Simulation summary

We ran DFT-r2SCAN on Ir (Fm-3m) (in shear on (111) along [-1-12], other stresses relaxed) and found that its lowest phonon frequency (over a small supercell's wavevectors without the translations, negative if imaginary, at 10.5% shear strain) is 2.20 THz and its lowest phonon frequency (over a small supercell's wavevectors without the translations, negative if imaginary, at 14% shear strain) is 1.42 THz.